PET-OMat-S (machine-learned potential) run on CdHfZn (I4mm) finished: E_f = -0.08 eV atom⁻¹
PET-OMAD-S (machine-learned potential) run on Ti2ZrC (P63/mmc) finished: E_f = -0.51 eV atom⁻¹
PBEsol run on MgSc2O (R-3m) finished: E_f = -1.55 eV atom⁻¹
rVV10 run on Pb3Zn3Te5Se (Cm) finished: E_f = -0.26 eV atom⁻¹
SCAN run on BaCaTe2 (R3m) finished: E_f = -1.87 eV atom⁻¹
HSE06 run on AgCuSn2 (P4/mmm) finished: E_f = 0.14 eV atom⁻¹
AM05 run on LaZnGa2 (R-3m) finished: E_f = -0.49 eV atom⁻¹
PET-OMAD-S (machine-learned potential) run on CaAl2Bi2 (R-3m) finished: E_f = -0.23 eV atom⁻¹
optB86b-vdW run on Ga3AlN3As (P3m1) finished: E_f = -0.39 eV atom⁻¹
r²SCAN run on Sn3ZnSe4 (Amm2) finished: E_f = -0.42 eV atom⁻¹
RPA@r2SCAN run on NiSn (P63/mmc) finished: E_f = -0.26 eV atom⁻¹ [lab value: NiSn (phase not stated): formation enthalpy = -62.7 kJ/mol (298 K)]
BEEF-vdW run on LaCu2Zn2 (I4/mmm) finished: E_f = -0.26 eV atom⁻¹
HSE06 run on CaSn2S3 (P-3m1) (remark: doubtful: it includes the strain energy of another functional's geometry) finished: E_f = -0.95 eV atom⁻¹
PET-OMat-S (machine-learned potential) run on TaCu3 (P63/mmc) finished: E_f = 0.18 eV atom⁻¹
r2SCAN+D3(BJ) run on YOH (R-3m) finished: E_f = -2.54 eV atom⁻¹
MACE-MPA-0 (machine-learned potential) run on Sc3AlO (P63/mmc) finished: E_f = -1.48 eV atom⁻¹
rVV10 run on Pb2CdSnSe4 (P2/m) finished: E_f = -0.53 eV atom⁻¹
MACE-MPA-0 (machine-learned potential) run on Y2HfN3 (I4/mmm) finished: E_f = -1.76 eV atom⁻¹
r2SCAN+D3(BJ) run on In4O4I3Br (Cm) finished: E_f = -1.41 eV atom⁻¹
HSE06 run on Ag2LaInSi (I4mm) (remark: doubtful: it includes the strain energy of another functional's geometry) finished: E_f = -0.42 eV atom⁻¹
r²SCAN run on WTaMoRu (P4mm) finished: E_f = -0.12 eV atom⁻¹
SG4 run on PdSnTe2 (R-3m) finished: E_f = -0.31 eV atom⁻¹
r2SCAN+SOC run on Cu2CdSnSeTe3 (Cm) finished: E_f = -0.30 eV atom⁻¹
PET-OMAD-S (machine-learned potential) run on Hf2GaC (P63/mmc) finished: E_f = -0.81 eV atom⁻¹